Computed values

| Crystal | Symmetry | Theory | Remark | Computed energy band gap [eV] | expt. |
|---|---|---|---|---|---|
| ordered Ta0.8Nb0.2C | P6_3/mmc | DFT (r2SCAN) | - | 0.00 | - |
| SrPbTi2O6 | R3 | DD-r²SCANH with spin-orbit coupling | - | 3.89 | Pb0.5Sr0.5TiO3 (alloy): optical gap 3.55 eV (film) |
| RbI7 | P2_1/c | hybrid DFT (HSE06) | - | 1.53 | - |
| SrCa2Pt | Pnma | DFT (r2SCAN) | - | 0.00 | - |
| CrB-type VB | Cmcm | DFT (r2SCAN) | - | 0.00 | band gap 0 eV (metallic, no gap) |
| LiRhSe2 | P-3m1 | hybrid DFT (HSE06) | - | 1.29 | - |
| RaZnOSe | Cmcm | DD-r²SCANH with spin-orbit coupling | - | 3.29 | - |
| CsSnF3 (cesium trifluorostannate) | R3m | hybrid DFT (HSE06) | - | 4.13 | - |
| LaCuS2 | P2_1/c | hybrid DFT (HSE06) | - | 2.19 | - |
| Li2SnF6 (lithium hexafluorostannate) | P4_2/mnm | hybrid DFT (HSE06) | - | 7.72 | - |
| CaNdNi2 | R3m | DFT (r2SCAN) | 4f levels left out | 0.00 | - |
| LiMoO3Cl | P2_1/m | hybrid DFT (HSE06) | - | 2.26 | - |